compound & system & theory & remark & result \\
\hline
additional O atom in a-Ni₅₀Zr₅₀ & no ZPVE, mean of per-cell values & PBEsol on rescaled r2SCAN geometries & not checked against measurements; a site's energy may be too low, if the glass itself settled; a most stable site has a host atom moved to another place, and a lower one may have been missed; a learned potential made the glass & solution energy per atom at the most stable site relative to triplet O₂ gas -5.12 eV \\
additional Cl atom in a-Ta₄N & no ZPVE, mean of per-cell values & r2SCAN meta-GGA & not checked against measurements; a most stable site has a host atom moved to another place, and a lower one may have been missed; a learned potential made the glass & incorporation energy per atom at the most stable site (Cl₂ gas reference) -0.53 eV \\
additional O atom in a-Ru₇₂B₂₈ & single cell, lowest-energy site, Ru neighbors at 2.02, 2.06, 2.08 and 2.24 Å, no ZPE & RPBE on rescaled r2SCAN geometries & not checked against measurements; a most stable site has a host atom moved to another place, and a lower one may have been missed; a learned potential made the glass & solution energy per atom at the most stable site relative to triplet O₂ gas -0.42 eV \\
additional F atom in a-Ta₅₀N₃₂O₁₈ & in one cell, at the most stable site, with nearby atoms Ta 2.09, Ta 2.12, Ta 2.23, O 2.40 Å away, without zero-point energy & PBEsol on rescaled r2SCAN geometries & not checked against measurements; a learned potential made the glass & incorporation energy per atom at the most stable site (F₂ gas reference) -3.74 eV \\
additional O atom in a-Ta₅₀Si₂₀N₃₀ & single cell, lowest-energy site, Ta neighbors at 2.14, 2.17, 2.18 and 2.19 Å, no ZPE & PBEsol on rescaled r2SCAN geometries & not checked against measurements; a site's energy may be too low, if the glass itself settled; a most stable site has a host atom moved to another place, and a lower one may have been missed; a learned potential made the glass & solution energy per atom at the most stable site relative to triplet O₂ gas -3.54 eV \\
additional Br atom in a-TiSi & one supercell, lowest-energy site, Ti at 2.49, 2.51, 2.55, 2.60 and 2.68 Å, without ZPE & r2SCAN meta-GGA & not checked against measurements; a site's energy may be too low, if the glass itself settled; a most stable site has a host atom moved to another place, and a lower one may have been missed; a learned potential made the glass & incorporation energy per atom at the most stable site (Br₂ gas reference) 0.52 eV \\
additional Cl atom in a-Ru₇₂B₂₈ & in one cell, at the most stable site, with nearby atoms Ru 2.32, Ru 2.40, Ru 2.41, Ru 2.49, Ru 2.91, Ru 2.92, Ru 2.93 Å away, without zero-point energy & PBEsol on rescaled r2SCAN geometries & not checked against measurements; a site's energy may be too low, if the glass itself settled; a cell of the glass isn't fully settled; a most stable site has a host atom moved to another place, and a lower one may have been missed; a learned potential made the glass & incorporation energy per atom at the most stable site (Cl₂ gas reference) 1.75 eV \\
additional Cl atom in a-W₂C & single cell, lowest-energy site, W neighbors at 2.36, 2.37, 2.45 and 2.50 Å, no ZPE & PBEsol on rescaled r2SCAN geometries & not checked against measurements; a most stable site has a host atom moved to another place, and a lower one may have been missed; a learned potential made the glass & incorporation energy per atom at the most stable site (Cl₂ gas reference) 1.88 eV \\